DFT results

formula, symmetry, method, remark, In₃GaTe₂Se₂–In₃GaTe₂S₂ mixing energy (Cm endmembers as reference) [meV per atom]
In3GaTe2SeS, Cm, PBEsol+D3(BJ), doubtful: it includes the strain energy of another functional's geometry, -0.714